trigonal HfO8W2 [P-3m1, no. 164], sheet, 2L by HSE06+D3 → average nearest-neighbor distance 1.789 Å, thickness between the outermost atoms 13.24 Å, average layer spacing d_avg 6.286 Å
AlCaCu, (100) film, ca. 14 Å thick, in the ordered crystal's own setting, outermost Cu sites occupied by Pt by DFT-PBEsol → average nearest-neighbor distance 2.647 Å, thickness between the outermost atoms 13.80 Å, nearest-neighbour distance from a substitution site to the rest of the slab 2.394 Å
monoclinic Br6GeMn2 [C2/m, no. 12], sheet, 1-layer by r2SCAN+rVV10 → average nearest-neighbor distance 2.698 Å, thickness between the outermost atoms 3.163 Å, lattice parameter a 3.880 Å, unit cell dimension b 20.34 Å
monoclinic Au8In (100) [C2/m, no. 12], film 4.3 angstroms in thickness by DFT-PBEsol → average nearest-neighbor distance 2.813 Å, vertical distance between the film's topmost and bottommost nuclei 2.801 Å, smallest interatomic separation 2.739 Å
HfGe, (001) film, about 10 Å thick, with Ni for the outermost Ge by DFT-PBEsol → average nearest-neighbor distance 2.550 Å, thickness between the outermost atoms 7.445 Å, nearest-neighbour distance from a substitution site to the rest of the slab 2.418 Å
tetragonal In2MgSe4 (101) [I-42m, no. 121], film 5.2 angstroms in thickness by DFT-HSE06 → average nearest-neighbor distance 2.583 Å, vertical distance between the film's topmost and bottommost nuclei 3.669 Å, smallest interatomic separation 2.559 Å
La3NOS2 [C2/m], (100) surface, 7.8 Å film by DFT-HSE06 → average nearest-neighbor distance 2.396 Å, vertical distance between the film's topmost and bottommost nuclei 6.158 Å, smallest interatomic separation 2.038 Å
trigonal NiPd2Te6 (10-10) [P-31m, no. 162], film 11.9 angstroms in thickness by DFT-r2SCAN → average nearest-neighbor distance 2.591 Å, vertical distance between the film's topmost and bottommost nuclei 9.956 Å, smallest interatomic separation 2.543 Å
Ca4NSb2, (100) film, ca. 10 Å thick, in the ordered crystal's own setting, outermost Ca sites occupied by Ba by DFT-PBEsol → average nearest-neighbor distance 2.641 Å, thickness between the outermost atoms 8.474 Å, nearest-neighbour distance from a substitution site to the rest of the slab 2.769 Å
IrRhNi2Al4 [P4/mmm], (110) surface, 8.3 Å film by DFT-r2SCAN → average nearest-neighbor distance 2.472 Å, vertical distance between the film's topmost and bottommost nuclei 6.458 Å, smallest interatomic separation 2.388 Å
trigonal Fe4MoTa (10-10) [P-3m1, no. 164], film 4.0 angstroms in thickness by DFT-PBEsol → average nearest-neighbor distance 2.395 Å, vertical distance between the film's topmost and bottommost nuclei 2.757 Å, smallest interatomic separation 2.317 Å
Fe4Sn6Y, (001) film, ca. 9 Å thick, in the ordered crystal's own setting, outermost Sn sites occupied by Ge by DFT-PBEsol → average nearest-neighbor distance 2.500 Å, thickness between the outermost atoms 8.755 Å, nearest-neighbour distance from a substitution site to the rest of the slab 2.471 Å
tetragonal Mg2Si (100) [P4/nmm, no. 129], film 10.3 angstroms in thickness by DFT-r2SCAN → average nearest-neighbor distance 2.645 Å, vertical distance between the film's topmost and bottommost nuclei 8.642 Å, smallest interatomic separation 2.567 Å
orthorhombic NaNiO2 (100) [Pmmn, no. 59], film 11.2 angstroms in thickness by DFT-r2SCAN → average nearest-neighbor distance 1.949 Å, vertical distance between the film's topmost and bottommost nuclei 10.04 Å, smallest interatomic separation 1.742 Å
Mg3La4Sc [P4/mmm], (110) surface, 13.7 Å film by DFT-r2SCAN → average nearest-neighbor distance 3.335 Å, vertical distance between the film's topmost and bottommost nuclei 11.22 Å, smallest interatomic separation 3.109 Å
rhombohedral Ni3Pd (11-20) [R-3m, no. 166], film 6.4 angstroms in thickness by DFT-PBEsol → average nearest-neighbor distance 2.391 Å, vertical distance between the film's topmost and bottommost nuclei 5.439 Å, smallest interatomic separation 2.321 Å
hexagonal Os2U (10-10) [P63/mmc, no. 194], film 9.3 angstroms in thickness by DFT-r2SCAN → average nearest-neighbor distance 2.544 Å, vertical distance between the film's topmost and bottommost nuclei 7.766 Å, smallest interatomic separation 2.413 Å
tetragonal Ag8Au (100) [I4/mmm, no. 139], film 12.9 angstroms in thickness by DFT-r2SCAN → average nearest-neighbor distance 2.847 Å, vertical distance between the film's topmost and bottommost nuclei 11.41 Å, smallest interatomic separation 2.820 Å
orthorhombic CuRu6Ta5 (001) [Immm, no. 71], film 19.7 angstroms in thickness by DFT-r2SCAN → average nearest-neighbor distance 2.630 Å, vertical distance between the film's topmost and bottommost nuclei 17.90 Å, smallest interatomic separation 2.507 Å
Au2BaMg, (11-20) film, ca. 14 Å thick, in the ordered crystal's own setting, outermost Au sites occupied by Cu by DFT-PBEsol → average nearest-neighbor distance 2.800 Å, thickness between the outermost atoms 11.68 Å, nearest-neighbour distance from a substitution site to the rest of the slab 2.571 Å
monoclinic CoSe4Ti2 (110) [C2/m, no. 12], film 10.0 angstroms in thickness by DFT-PBEsol → average nearest-neighbor distance 2.397 Å, vertical distance between the film's topmost and bottommost nuclei 9.346 Å, smallest interatomic separation 2.323 Å
CoIn2 [I4/mcm], (101) surface, 4.2 Å film by DFT-PBEsol → average nearest-neighbor distance 2.487 Å, vertical distance between the film's topmost and bottommost nuclei 2.448 Å, smallest interatomic separation 2.242 Å
cubic AgAuGaSc (110) [F-43m, no. 216], film 4.6 angstroms in thickness by DFT-r2SCAN → average nearest-neighbor distance 2.739 Å, vertical distance between the film's topmost and bottommost nuclei 3.104 Å, smallest interatomic separation 2.684 Å
orthorhombic Al2Ru3Ti (010) [Cmmm, no. 65], film 19.0 angstroms in thickness by DFT-r2SCAN → average nearest-neighbor distance 2.582 Å, vertical distance between the film's topmost and bottommost nuclei 16.90 Å, smallest interatomic separation 2.563 Å
rhombohedral Ni2Sn3 (10-11) [R-3c, no. 167], film 10.5 angstroms in thickness by DFT-PBEsol → average nearest-neighbor distance 2.513 Å, vertical distance between the film's topmost and bottommost nuclei 8.129 Å, smallest interatomic separation 2.445 Å
hexagonal AsP2Ta3 (11-20) [P-6m2, no. 187], film 6.6 angstroms in thickness by DFT-r2SCAN → average nearest-neighbor distance 2.480 Å, vertical distance between the film's topmost and bottommost nuclei 5.748 Å, smallest interatomic separation 2.436 Å
tetragonal Co2Ni (001) [I41/amd, no. 141], film 5.2 angstroms in thickness by DFT-PBEsol → average nearest-neighbor distance 2.415 Å, vertical distance between the film's topmost and bottommost nuclei 3.375 Å, smallest interatomic separation 2.411 Å
rhombohedral AuGaS2 (11-20) [R-3m, no. 166], film 7.2 angstroms in thickness by DFT-HSE06 → average nearest-neighbor distance 2.300 Å, vertical distance between the film's topmost and bottommost nuclei 7.143 Å, smallest interatomic separation 2.283 Å
LuNbO6Sr2 double perovskite (010), film 8.7 angstroms in thickness by DFT-HSE06 → average nearest-neighbor distance 2.060 Å, vertical distance between the film's topmost and bottommost nuclei 7.787 Å, smallest interatomic separation 1.832 Å
orthorhombic BaO3Sn2 (100) [Imma, no. 74], film 9.2 angstroms in thickness by DFT-r2SCAN → average nearest-neighbor distance 2.148 Å, vertical distance between the film's topmost and bottommost nuclei 8.880 Å, smallest interatomic separation 1.996 Å
orthorhombic ClI2Li3 (100) [Imm2, no. 44], film 6.4 angstroms in thickness by DFT-HSE06 → average nearest-neighbor distance 2.441 Å, vertical distance between the film's topmost and bottommost nuclei 4.640 Å, smallest interatomic separation 2.265 Å
Ag3BaIn, (100) film, roughly 8 Å in thickness, outermost Ag sites occupied by Cu by DFT-PBEsol → average nearest-neighbor distance 2.721 Å, thickness between the outermost atoms 4.974 Å, nearest-neighbour distance from a substitution site to the rest of the slab 2.507 Å